- first transition state in the aqueous cleavage of the Si-Si bond of Si(OH)-Si at a corner of a ten-atom cage cut from silicon and capped with H, as on a (111) face (a cluster model of silicon) by HF2⁻ with NH4⁺, 3 further explicit waters, etchant at 1 mol/L, its parts already together, associative path; at this point: Si-F forms: B3LYP-D4/C-PCM Si-Si distance (bond to the leaving group) 2.348 Å, magnitude of the imaginary frequency 100 cm-1, Si-F distance (forming bond) 2.188 Å, angle between the forming bond and the bond to the leaving group 83 degrees
- the first transition state in the aqueous cleavage of the Si-Si bond of SiF3-SiH2PH2 (a cluster model of phosphorus-doped silicon) by water, 3 further explicit waters, in pure water, associative path; at this point: Si-O forms and H transfer: B3LYP-D4/C-PCM Si-Si distance (bond to the leaving group) 2.345 Å, magnitude of the imaginary frequency 197 cm-1, Si-O distance (forming bond) 2.270 Å, angle between the forming bond and the bond to the leaving group 177 degrees
- first intermediate in the aqueous cleavage of the Si-Si bond of SiF3-SiH2CH3 (a cluster model of carbon-doped silicon) by water, 3 further explicit waters, in pure water, associative path; at this point: adduct: B3LYP-D4/C-PCM Si-Si distance (bond to the leaving group) 2.343 Å, Si-O distance (new bond) 1.739 Å, angle between the new bond and the bond to the leaving group 123 degrees
- second transition state in the aqueous cleavage of the Si-Si bond of SiF3-Si(SiH3)2GeH3 (a cluster model of SiGe) by OH⁻, 3 further explicit waters, etchant at 1 mol/L, associative path; at this point: Si-O forms: B3LYP-D4/C-PCM Si-Si distance (bond to the leaving group) 2.389 Å, magnitude of the imaginary frequency 75 cm-1, Si-O distance (forming bond) 2.351 Å, angle between the forming bond and the bond to the leaving group 81 degrees